Simulation summary

Q: What does vdW-DF3-opt2 give for Pd2P(111) surface (space group #225) (9.8 Å film)?
A: The vacuum work function is 4.66 eV.

Q: What does SG4 give for BaCuTeO6(11-20) surface (space group #149) (5.1 Å film)?
A: The vacuum work function is 6.77 eV.

Q: What does GGA-PBEsol give for a thin film exposing the (0001) face of lanthanum metal (about 15 Å thick, with Ca for the outermost La)?
A: The vacuum work function is 3.08 eV.

Q: What does LDA give for Nb2IrPd(110) surface (space group #123) (4.0 Å film)?
A: The vacuum work function is 4.21 eV.

Task: estimate the HSE result for the (010) surface of Ti3Ir2NiIn2Al (space group Amm2) (19.0 Å film).
Answer: vacuum work function 4.30 eV

Task: estimate the r²SCAN result for lutetium polonide(110) surface (space group #225) (6.5 Å film).
Answer: vacuum work function 3.22 eV

Task: estimate the HSE result for Ir8Co(100) surface (space group #139) (12.1 Å film) (remark: doubtful).
Answer: vacuum work function 4.73 eV

Task: estimate the HSE result for a thin film exposing the (101) face of Pd4Si (about 9 Å thick).
Answer: vacuum work function 4.75 eV

Q: What does LDA give for Ta3Al2(100) surface (space group #127) (10.4 Å film)?
A: The vacuum work function is 4.54 eV.

Q: What does optB88-vdW give for SrHfIr2Al(100) surface (space group #119) (8.5 Å film)?
A: The vacuum work function is 3.10 eV.

Q: What does GGA-PBEsol give for the (100) surface of BaSr3Sb2O (space group I4mm) (12.4 Å film)?
A: The vacuum work function is 2.83 eV.

Task: estimate the GGA-PBEsol result for Ca5Ga(110) surface (space group #123) (5.3 Å film).
Answer: vacuum work function 2.84 eV